First-principles data

rutile-type rhodium dioxide, +1.5% uniaxial strain along [110] by PBEsol -> lattice parameter a 4.498 Å, c lattice constant 3.064 Å, ρ_calc 7.228 g/cm³, average nearest-neighbor distance ⟨dNN⟩ 1.948 Å, shortest center-to-vertex distance in the O coordination polyhedron 1.935 Å, longest center-to-vertex distance in the O coordination polyhedron 1.972 Å; vs observed: unstrained RhO2 (rutile, P42/mnm): a = 4.489, c = 3.09 Å; unstrained RhO2 (tetragonal, P42/mnm): density 7.2 g/cm³ (298 K)
ordered Sb2S1.5Te1.5, isolated sheet, +0.5% biaxial strain in its plane by PBE+D3(BJ) (remark: doubtful) -> E_vac − E_VBM 5.9 eV
AgSb2Au (Cmmm), at 3 GPa by PBE -> density of states within about 0.2 eV of the Fermi energy 0.383 states/eV per atom, mean magnitude of the group velocity on the Fermi surface 12.31 10⁵ m/s
TiW (Cmmm), +1.6% biaxial strain in the (010) plane by PBE -> volume per atom 16 Å³/atom
Nb2TiVSi4 (Pmm2, orthorhombic), -1.2% uniaxial strain along [100] by MACE-MPA-0 (machine-learned potential) (remark: doubtful: it relaxed to a cell whose proportions differ from the given one's by over 8%) -> energy difference ΔE with respect to the unstrained lattice 0.371 meV per atom, axial stress under uniaxial loading (tensile positive) -0.706 GPa
ordered Sn0.125Ge0.625Si0.25 (R3m, rhombohedral), -1.5% biaxial strain in the (0001) plane by PBE -> density of states within about 0.2 eV of the Fermi energy 0.071 states/eV per atom, energy difference ΔE with respect to the unstrained lattice 5.096 meV per atom, average in-plane stress (tensile positive) -2.158 GPa
SbGa2N2As (I-4m2, tetragonal) by PBE -> volume per atom 18 Å³/atom
Zn4HfSnO8 (P2/m, monoclinic) by SevenNet-l3i5 (machine-learned potential) -> formation energy -1.9 eV per atom
BiAsSeTe2 (R3m, rhombohedral) by r²SCAN+D3(BJ) -> electron effective mass m* 0.13 m0
SnSeTe (P3m1), at 2 GPa by PBE+D3(BJ) -> lattice parameter a 4.080 Å, c lattice constant 5.460 Å, ρ_calc 6.863 g/cm³, average nearest-neighbor distance ⟨dNN⟩ 2.872 Å, average nearest-neighbor distance at the 6-coordinate Sn site 2.892 Å
Li3Co2NiO6 (C2/m, monoclinic), -1.6% biaxial strain in the (001) plane by PBEsol (remark: doubtful) -> density of states within about 0.4 eV of the Fermi energy 0.427 states/eV per atom
ordered CdS0.5Se0.5 (P3m1, trigonal) by PET-MAD-S 1.6 (machine-learned potential) -> volume per atom 27 Å³/atom
Mg2GeSiN4 (Pc, monoclinic), +1.5% uniaxial strain along [010] by PBE -> electron effective mass m* 0.29 m0
ordered TiGe0.5Si1.5 (C222, orthorhombic), +5.4% shear strain between [010] and [001] by WC -> density of states within about 0.4 eV of the Fermi energy 0.370 states/eV per atom
ordered Si1.5Ge1.5N4 (R3, rhombohedral) by PET-OMat-S+D3(BJ) (machine-learned potential) -> softest optical mode frequency at q = 0 (negative if unstable) 167.8 1/cm
rhombohedral BiAlO3 (R3c) by LDA (remark: doubtful: it includes the strain energy of another functional's geometry) -> formation energy -2.5 eV per atom
Ge2CO6 (C222, orthorhombic) by LDA (remark: doubtful) -> mh* (harmonic average over directions) 3.077 m0
cubic Ca3PCl3, on the lattice of Ca3AsCl3 by PBEsol -> average nearest-neighbor distance ⟨dNN⟩ 2.843 Å, average nearest-neighbor distance at the 6-coordinate P site 2.843 Å
GeSi2 (Cm) by PBE -> theoretical minimum vertical band gap 0.540 eV
HfSnNO (R3m) by PBE -> theoretical band-gap energy 0.0 eV
Mn3TeO6 (R3) by PBEsol -> ρ_calc 5.678 g/cm³, average nearest-neighbor distance ⟨dNN⟩ 2.004 Å, lattice parameter a 5.308 Å, c lattice constant 13.97 Å, average nearest-neighbor distance at the 6-coordinate Mn site 2.171 Å; vs observed: Mn3TeO6 (Mg3TeO6 type, R-3): density 5.19 g/cm³ (pycnometry)
cubic lanthanum aluminate (Pm-3m, cubic), at 2 GPa by PBEsol -> ρ_calc 6.685 g/cm³, average nearest-neighbor distance ⟨dNN⟩ 2.035 Å, shortest interatomic distance involving Al 1.880 Å; vs observed: LaAlO3 (pseudocubic perovskite, R-3c) at ambient pressure: density 6.51 g/cm³ (single crystal, 298 K)
Mo3CrN4 (P-6m2, hexagonal), +0.8% biaxial strain in the (0001) plane by PBEsol -> lattice parameter a 2.811 Å, c lattice constant 11.03 Å, ρ_calc 8.706 g/cm³, average nearest-neighbor distance ⟨dNN⟩ 2.103 Å, shortest center-to-vertex distance in the N coordination polyhedron 2.045 Å, longest center-to-vertex distance in the N coordination polyhedron 2.196 Å
SnSi2CGe2 (Cm, monoclinic) by PBE -> volume per atom 19 Å³/atom